Calculated properties

- gas-phase reaction Sb(NHtBu)3 → Sb(NHtBu)2 + NHtBu: PBE0-D3(BJ) length of the Sb-N bond to the dissociating ligand before dissociation 2.051 Å, cumulative Wiberg-Mayer bond order of the leaving ligand to the remaining fragment 0.82, relaxed force constant of the breaking bond 233 N/m, q_Bader(leaving ligand) in the reactant -0.54 e, De (frozen fragment geometries) 272 kJ mol⁻¹
- the gas-phase reaction SbH2(NHtBu) → SbH2 + NHtBu: PBE0-D3(BJ) length of the Sb-N bond to the dissociating ligand before dissociation 2.027 Å, cumulative Wiberg-Mayer bond order of the leaving ligand to the remaining fragment 0.91, relaxed force constant of the breaking bond 251 N/m, q_Bader(leaving ligand) in the reactant -0.50 e, De (frozen fragment geometries) 242 kJ mol⁻¹
- gas-phase reaction SbMe2(NEtMe) → SbMe2 + NEtMe: PBE0-D3(BJ) length of the Sb-N bond to the dissociating ligand before dissociation 2.038 Å, cumulative Wiberg-Mayer bond order of the leaving ligand to the remaining fragment 0.85, relaxed force constant of the breaking bond 243 N/m, q_Bader(leaving ligand) in the reactant -0.53 e, De (frozen fragment geometries) 230 kJ mol⁻¹
- gas-phase reaction Sb(NiPr2)3 → Sb(NiPr2)2 + NiPr2: PBE0-D3(BJ) length of the Sb-N bond to the dissociating ligand before dissociation 2.041 Å, cumulative Wiberg-Mayer bond order of the leaving ligand to the remaining fragment 0.81, relaxed force constant of the breaking bond 255 N/m, q_Bader(leaving ligand) in the reactant -0.54 e, De (frozen fragment geometries) 260 kJ mol⁻¹
- gas-phase reaction SbH2(NiPr2) → SbH2 + NiPr2: PBE0-D3(BJ) length of the Sb-N bond to the dissociating ligand before dissociation 2.025 Å, cumulative Wiberg-Mayer bond order of the leaving ligand to the remaining fragment 0.88, relaxed force constant of the breaking bond 258 N/m, q_Bader(leaving ligand) in the reactant -0.51 e, De (frozen fragment geometries) 219 kJ mol⁻¹